Computed values

DFT (PBEsol) predicts that Hf3 Pd1 Ru2 in P4/mmm has a formation energy of -0.70 eV/atom. HISS predicts that a (001) film of FeCoNi (about 11 Å thick (on the ordered crystal's own axes), with Cu for the outermost Fe) (remark: doubtful: the cells may be in different spin or electronic states, so their differences needn't come from the stated change) has an electron work function of 4.10 eV. DFT (LDA) predicts that a Ge<sub>As</sub> center in As1 In6 P4 Sb1 in P3m1 (sublattice concentration 1/4) (remark: doubtful: it includes the strain energy of another functional's geometry) has an energy of substitution of 0.78 eV. DFT (PBEsol) gives a Ba<sub>Sr</sub> center in Nb1 O6 Sr2 V1 in C2/m (sublattice concentration 1/6) an energy of substitution of 0.10 eV. DFT (PBEsol) gives the (11-20) surface plane of Cl1 Cs1 H1 Rb1 in R3m (d<sub>slab</sub> = 9.1 Å) a conduction band minimum below the vacuum level of 0.82 eV. PET-MAD-S 1.6 (machine-learned potential) predicts that IrRhIn2 in Fm-3m has an atomic volume of 16.7 Å^3/atom. DFT (PBEsol) gives ordered Zn<sub>0.25</sub>Cd<sub>0.75</sub>O<sub>2</sub> in R-3 a B<sub>0</sub> of 129 GPa. PBEsol+SOC gives Sn substituting for Mn in MnNiF6 in R-3 (1 in 4) a cell spin magnetic moment of 16.99 μB, a maximum site-projected spin moment of 2.783 μB and a magnitude of the largest atomic orbital magnetic moment of 0.165 μB.